Compound	Space group	Functional	Remark	Formation energy from the elements [eV atom⁻¹]
Cu3FeZr2	R-3m	PBEsol	doubtful	-0.1